{"compound": "rhombohedral germanium(II) sulfide(11-20) surface", "space_group": "R3m", "system": "15.0 Å thick film", "method": "r2SCAN meta-GGA", "remark": "doubtful: it includes the strain energy of another functional's geometry", "surface energy [J/m²]": 0.1}
{"compound": "GaAl2", "space_group": "I4/mmm", "system": "(001) surface, 17.6 Å film", "method": "DFT (PBE)", "surface energy [J/m²]": 0.9}